DFT results

1. (110) tetragonal V<sub>5</sub>Mo<sub>3</sub> surface in P4/mmm, 4.3 Å thick film: GGA-PBEsol density of states within about 0.2 eV of the Fermi level 1.653 states/eV per atom
2. monoclinic ScIn<sub>3</sub>S<sub>6</sub> in P2<sub>1</sub>/m: DFT-LDA hole mass (harmonic mean over directions) 1.131 m_e
3. tetragonal Ag<sub>5</sub>Cu<sub>3</sub> in P4/mmm, Pb dopant on an Ag site (site 2 of 3), 1-in-20 replacement: HSE (remark: doubtful: it includes the strain energy of another functional's geometry) substitution energy 0.23 eV
4. hexagonal Mn<sub>3</sub>ZnC<sub>2</sub> in P6<sub>3</sub>/mmc: PBEsol+DMFT largest lasting moment of a d shell in the paramagnet 1.813 μB, largest instantaneous moment of a d shell 2.504 μB
5. tetragonal HfPtPd<sub>2</sub> in P4/mmm, neutral missing Hf atom, 32-atom host supercell: r²SCAN mean outward shift of the defect site's first shell of neighbours -0.007 Å, largest shift of a host atom 0.024 Å
6. (100) tetragonal Ti<sub>2</sub>NiZn<sub>5</sub> surface in I4/mmm, 3.8 Å thick film: PBEsol+SOC surface energy 1.62 J/m2
7. tetragonal ordered Ga<sub>0.2</sub>Al<sub>0.8</sub>Sb in I-4m2: r²SCAN volume 29.4 Å³/atom
8. rhombohedral GeRhTe<sub>3</sub> in R-3, ultrathin sheet, number of layers: 3: r2SCAN+D3(BJ) ionization potential 5.05 eV
9. cubic MgCo in Fd-3m: TASK density of states within about 0.4 eV of the Fermi level 0.747 states/eV per atom, spin polarisation near the Fermi level -58.47 %, largest spin moment on one atom 1.870 μB
10. tetragonal Cu<sub>2</sub>CdSiS<sub>4</sub> in I-42m: DFT-LDA lowest optical phonon at the zone centre (negative if imaginary) 61.00 cm⁻¹
11. tetragonal U<sub>2</sub>SiGeO<sub>8</sub> in I-4: AK13 largest spin moment on one atom 2.044 μB
12. (101) tetragonal Nb<sub>2</sub>Co surface in I4/mcm, 3.8 Å thick film: HSE (remark: doubtful: it includes the strain energy of another functional's geometry) surface energy 2.71 J/m2